Computed values

Within r2SCAN+rVV10, a surface O atom (bonded to H and Sn, and to Sn of the adsorbate; donating an H bond to O; 0.1 Å above the adsorbate-free surface's top heavy atom) beside the adsorbed product of the step (O)2Sn(NMe2)2* + H2O → (O)2Sn(NMe2)(OH)* + HNMe2 (earlier: Sn(NMe2)4 binds at O-H and loses NMe2 as HNMe2, then the grafted group loses NMe2 as HNMe2 to another O-H) on hydroxylated rutile SnO2(110) with terminal OH groups at 4.7 per nm² and bridging OH groups at 4.7 per nm² (coverage 0.78 per nm²) (remark: one NMe2 had taken a further hydrogen beforehand, which the equation doesn't show; the product may have lower forms) is found to have a r(O-H) of 0.99 angstrom, a r(O-Sn) of 2.25 angstrom, an O–Sn(ads) bond length of 2.15 angstrom and a d(H···O) of the donated H-bond of 1.76 angstrom.
An O atom (bonded to H and C; donating an H bond to F) of intact adsorbed CF3COOH on HfO2(-111) (monoclinic, fluorinated, F coverage 18.3 nm⁻²) (coverage 0.76 per nm²) was studied in r2SCAN+rVV10 (remark: the surface is metastable, as it has a lower form; a bond of the surface opens), where its r(O-H) equals 1.01 angstrom, its r(O-C) equals 1.28 angstrom, its d(H···F) of the donated H-bond equals 1.54 angstrom and its perpendicular height above the outermost heavy atom of the adsorbate-free substrate equals 1.5 angstrom.
A surface O atom (bonded to H and Zn, and to Si of the adsorbate; donating an H bond to O; 0.6 Å above the adsorbate-free surface's top heavy atom) beside intact adsorbed SiH2I2 on (0001) face of wurtzite-structure ZnO after hydroxylation, carrying 5.6 OH bridges per nm² (coverage 0.92 per nm²) was studied in r2SCAN+rVV10 (remark: the slab has an unscreened polarization field; at best metastable, as a reacted form is lower; a bond of the surface opens), where its r(O-H) equals 1.01 angstrom, its r(O-Zn) equals 2.04 angstrom, its O–Si(ads) bond length equals 1.73 angstrom and its d(H···O) of the donated H-bond equals 1.58 angstrom.
Within r2SCAN+rVV10, an O atom (bonded to H and O, and to Si of the surface) of intact adsorbed H2O2 on pristine (0001) facet of β-phase Si3N4 (coverage 0.67 per nm²) (remark: the surface is metastable, as it has a lower form; at best metastable, as a reacted form is lower) is found to have a r(O-H) of 0.98 angstrom, a bonded O–O distance of 1.45 angstrom, an adsorbate–substrate bond distance d(O–Si) of 1.81 angstrom and a perpendicular height above the outermost heavy atom of the adsorbate-free substrate of 1.2 angstrom.
Within r2SCAN+rVV10, an O atom (in HO2; bonded to H and O; accepting an H bond from O, donating an H bond to N) of the adsorbed product of the step NH2* + H2O2 → OOH* + NH3 on a-Si2N2O whose surface holds 1.7 NH2, 3.4 OH and 3.4 NH per nm² (coverage 0.85 per nm²) (remark: one small patch, and a learned potential made the glass; the surface is metastable, as it has a lower form; the product may have lower forms) is found to have a r(O-H) of 0.99 angstrom, a bonded O–O distance of 1.47 angstrom, a H···acceptor distance of the hydrogen bond accepted from O of 2.07 angstrom, a d(H···N) of the donated H-bond of 1.92 angstrom and a perpendicular height above the outermost heavy atom of the adsorbate-free substrate of 0.3 angstrom.
Within r2SCAN+rVV10, a surface O atom (bonded to H and Ti, and to Mo of the adsorbate; donating an H bond to O; 0.1 Å above the adsorbate-free surface's top heavy atom) beside intact adsorbed MoOCl4 on hydroxylated anatase TiO2(001) at a terminal OH coverage of 4.7 nm⁻² (coverage 0.78 per nm²) (remark: the real surface's full reconstruction is left out) is found to have a r(O-H) of 1.01 angstrom, a r(O-Ti) of 1.85 angstrom, an O–Mo(ads) bond length of 2.35 angstrom and a d(H···O) of the donated H-bond of 1.55 angstrom.
Within r2SCAN+rVV10, a surface O atom (bonded to H and 2 La, and to Hf of the adsorbate; 0.1 Å below the adsorbate-free surface's top heavy atom) beside the adsorbed product of the step O-Hf(C5H5)(NMe2)2* + H2O → O-Hf(C5H5)(NMe2)(OH)* + HNMe2 (earlier: HfCp(NMe2)3 binds at O-H and loses NMe2 as HNMe2) on hydroxylated hexagonal La2O3(0001), with 10.0 OH per nm² (coverage 0.83 per nm²) (remark: one of several forms of this termination; the surface is metastable, as it has a lower form; the product may have lower forms) is found to have a r(O-H) of 0.97 angstrom, a shortest O–La bond length of 2.56 angstrom, a longest O–La bond length of 2.63 angstrom and an O–Hf(ads) bond length of 2.29 angstrom.
Within r2SCAN+rVV10, an O atom (bonded to H and C, and to Al of the surface) of intact adsorbed MeOH on bare amorphous Al2O3 (coverage 0.90 per nm²) (remark: one small patch, and a learned potential made the glass; at best metastable, as a reacted form is lower) is found to have a r(O-H) of 0.97 angstrom, a r(O-C) of 1.45 angstrom, an adsorbate–substrate bond distance d(O–Al) of 1.93 angstrom and a perpendicular height above the outermost heavy atom of the adsorbate-free substrate of 0.3 angstrom.
Within r2SCAN+rVV10, an O atom (bonded to H and O) of intact adsorbed H2O2 on pristine In0.5Ga0.5As (110) facet (coverage 0.69 per nm²) (remark: the alloy is an ordered stand-in; at best metastable, as a reacted form is lower) is found to have a r(O-H) of 0.99 angstrom, a bonded O–O distance of 1.45 angstrom and a perpendicular height above the outermost heavy atom of the adsorbate-free substrate of 1.7 angstrom.
A surface O atom (bonded to H and Si, and to Al of the adsorbate; 3.4 Å below the adsorbate-free surface's top heavy atom) beside intact adsorbed AlHMe2 on silylated SiO2 (α-cristobalite, (101) face) with 2.4 –OSi(CH₃)₃ and 2.4 residual OH per nm² (coverage 0.61 per nm²) was studied in r2SCAN+rVV10 (remark: one of several forms of this termination), where its r(O-H) equals 0.97 angstrom, its r(O-Si) equals 1.68 angstrom and its O–Al(ads) bond length equals 1.99 angstrom.
An O atom (bonded to H and C; donating an H bond to O) of intact adsorbed acetylacetone (enol) on clean Pd(111) (coverage 0.95 per nm²) was studied in r2SCAN+rVV10, where its r(O-H) equals 1.00 angstrom, its r(O-C) equals 1.34 angstrom, its d(H···O) of the donated H-bond equals 1.66 angstrom and its perpendicular height above the outermost heavy atom of the adsorbate-free substrate equals 2.6 angstrom.
Within r2SCAN+rVV10, an O atom (bonded to 2 H, and to Ge of the surface) of intact adsorbed H2O on clean (100) surface of germanium with p(2×2) ordering of buckled dimers (coverage 0.78 per nm²) is found to have a r(O-H) of 0.97 angstrom, an adsorbate–substrate bond distance d(O–Ge) of 2.21 angstrom and a perpendicular height above the outermost heavy atom of the adsorbate-free substrate of 1.3 angstrom.
A surface O atom (bonded to H and 2 Ga, and to Zr of the adsorbate; donating an H bond to O; 1.7 Å below the adsorbate-free surface's top heavy atom) beside the adsorbed product of the step O-H* + Zr(NMe2)4 → O-Zr(NMe2)3* + HNMe2 on hydroxylated β-Ga2O3(010), with 5.8 terminal OH and 5.8 bridging OH per nm² (coverage 0.73 per nm²) was studied in r2SCAN+rVV10 (remark: the product may have lower forms), where its r(O-H) equals 0.99 angstrom, its shortest O–Ga bond length equals 1.91 angstrom, its longest O–Ga bond length equals 1.97 angstrom, its O–Zr(ads) bond length equals 2.63 angstrom and its d(H···O) of the donated H-bond equals 1.69 angstrom.
Within r2SCAN+rVV10, an O atom (in C7H12NOZr; bonded to H and Zr) of the adsorbed product of the step O-Zr(C5H5)(NMe2)2* + H2O → O-Zr(C5H5)(NMe2)(OH)* + HNMe2 (earlier: ZrCp(NMe2)3 binds at O-H and loses NMe2 as HNMe2) on non-crystalline InGaZnO4 carrying 6.9 OH per nm² of surface (coverage 0.86 per nm²) (remark: one small patch, and a learned potential made the glass; the surface is metastable, as it has a lower form; the product may have lower forms) is found to have a r(O-H) of 0.96 angstrom, a r(O-Zr) of 1.98 angstrom and a perpendicular height above the outermost heavy atom of the adsorbate-free substrate of 2.2 angstrom.